Simulation summary

Ba2MgGa4Al3 (P-4m2)
functional: r2SCAN meta-GGA
formation energy: -0.42 eV per atom

C12H2F8N2S4 (P21/c)
functional: r2SCAN+rVV10 shifted to the HSE06 gap
refractive index at 589 nm (perpendicular to the ab plane): 1.86
refractive index at 589 nm (along b): 1.90
refractive index at 589 nm (along a): 2.11

NiRuRh6 (P4/mmm)
functional: r2SCAN meta-GGA
electrons per atom (filled shells, Ni 3d): 8.7
band centre from the Fermi level (filled shells, Ni 3d): -2.08 eV
electrons per atom (filled shells, Ru 4d): 7.1
band centre from the Fermi level (filled shells, Ru 4d): -3.20 eV
electrons per atom (filled shells, Rh 4d): 8.2
band centre from the Fermi level (filled shells, Rh 4d): -3.14 eV

CeCdAsO (P4/nmm)
functional: r2SCAN meta-GGA
field gradient Vzz (Cd): -2.27 ×10²¹ V/m²
field gradient's asymmetry (Cd): 0.13
field gradient Vzz (As): 6.05 ×10²¹ V/m²
field gradient's asymmetry (As): 0.03
quadrupole coupling size (As): 45.5 MHz
highest NQR line (As): 22.8 MHz